First-principles data

formula	system	theory	remark	result
a-SiO₂ with 4.1 OH/nm²	reaction O-H* + O-MoOCl3* → (O)2MoOCl2* + HCl (later ligand exchange; following O-H* + MoOCl4 → O-MoOCl3* + HCl; the grafted Mo is bonded to one O and one OH of the surface), 1.45 nm² cell	transition-state theory on HSE06-D3(BJ)//r2SCAN+rVV10	r2SCAN+rVV10 missed its lab check on barriers; one patch of a glass that a learned potential made	base-10 logarithm of the barrier-crossing rate constant in s⁻¹ at 100 °C -1.1; base-10 logarithm of the barrier-crossing rate constant in s⁻¹ at 200 °C 1.8; base-10 logarithm of the barrier-crossing rate constant in s⁻¹ at 300 °C 3.6; base-10 logarithm of the barrier-crossing rate constant in s⁻¹ at 400 °C 4.9
otherwise H-covered Si(110)	reaction Si3H8(g) → SiH(SiH3)2* + H* (dissociative adsorption) at two bonded surface atoms (bare Si and bare Si), 1.25 nm² cell	transition-state theory on HSE06-D3(BJ)//r2SCAN+rVV10 with a CCSD(T) cluster correction	r2SCAN+rVV10 missed its lab check on barriers	lg(k/s⁻¹), adsorbed state → TS, at 800 °C 10.6; lg(k/s⁻¹), adsorbed state → TS, at 1000 °C 10.9
otherwise H-covered 4H-SiC(000-1)	reaction SiH2Cl* + H* → SiH2* + HCl(g) (elimination from an adsorbed fragment; the group's Cl leaves with the other site's H, and its Si atom bonds to that site) at two neighbouring top atoms (C-SiH2Cl and C-H), 0.98 nm² cell	transition-state theory on RPBE//r2SCAN+rVV10	not checked against measurements	common logarithm of the barrier-crossing rate coefficient in s⁻¹ at 1100 °C 3.4; common logarithm of the barrier-crossing rate coefficient in s⁻¹ at 1350 °C 4.9; common logarithm of the barrier-crossing rate coefficient in s⁻¹ at 1600 °C 6.0
OH-terminated α-Al₂O₃(0001) with a bridging-OH coverage of 15.3 per nm²	reaction O-H* + O-MoCl4* → (O)2MoCl3* + HCl (later ligand exchange; following O-H* + MoCl5 → O-MoCl4* + HCl; the grafted Mo is bonded to one O of the surface), 1.37 nm² cell	transition-state theory on rev-vdW-DF2//r2SCAN+rVV10	r2SCAN+rVV10 missed its lab check on barriers	base-10 logarithm of the barrier-crossing rate constant in s⁻¹ at 100 °C 1.2; base-10 logarithm of the barrier-crossing rate constant in s⁻¹ at 200 °C 3.5; base-10 logarithm of the barrier-crossing rate constant in s⁻¹ at 300 °C 4.9; base-10 logarithm of the barrier-crossing rate constant in s⁻¹ at 400 °C 5.9